Calculated properties

We ran HSE on Re_Ti in tetragonal strontium titanium trioxide in I4/mcm, tetragonal (charge 0, spin 3/2, about C4h symmetry, nucleus: Ti with 6 O at 1.93 to 1.96 Å, 3.92 Å from the atom with the most spin, mean of 6 alike) (remark: hardly checked against measurements for such a metal; much of the isotropic part may be the PAW potential's error; some of the distortion may be the host's own; the orbital term is left out, and may be large) and found that its principal value of A(⁴⁷Ti) with the smallest magnitude is 0.93 MHz, its principal value of A(⁴⁷Ti) with the second-largest magnitude is 1.28 MHz, its largest-magnitude principal value of the ⁴⁷Ti hyperfine tensor is 1.29 MHz and its core-polarization contribution to the ⁴⁷Ti isotropic hyperfine coupling is 0.83 MHz. When Ru on Ti's site in rutile TiO2 in P42/mnm (charge 0, spin 1, about D2h symmetry, nucleus: Ti with 6 O at 1.91 to 1.99 Å, 3.59 Å from the atom with the most spin, mean of 4 alike) is calculated with HSE (remark: hardly checked against measurements for such a metal), the principal value of A(⁴⁷Ti) with the smallest magnitude is -0.13 MHz, the principal value of A(⁴⁷Ti) with the second-largest magnitude is -0.24 MHz, the largest-magnitude principal value of the ⁴⁷Ti hyperfine tensor is -0.95 MHz and the core-polarization contribution to the ⁴⁷Ti isotropic hyperfine coupling is 0.22 MHz.